DFT results

With r2SCAN molecular dynamics, we obtain for the recoil ejection of AlCl from the surface of initially adsorbate-free Al(111) slab with Cl added at an areal density of 7.3 nm⁻² (kick along the outward normal to the group fragment of 1 Al and 1 Cl as a whole with ligands that it shared with its neighbours, which has 8 Al-Al and 1 Cl-Al bonds to the surface and whose Al lies 5.72 Å below the highest atom, 0.83 nm² cell at 0 K, one trajectory after a recoil of 3.503 eV) a rise of the fragment of 1 Al and 1 Cl (at 16.35 fs) of 0.52 Å, a rise of the fragment of 1 Al and 1 Cl (at 33.79 fs) of 1.03 Å, a rise of the fragment of 1 Al and 1 Cl (at 52.54 fs) of 1.52 Å, a rise of the fragment of 1 Al and 1 Cl (at 76.33 fs) of 2.06 Å, a rise of the fragment of 1 Al and 1 Cl (at 100.95 fs) of 2.54 Å and a rise of the fragment of 1 Al and 1 Cl (at 132.11 fs) of 3.03 Å.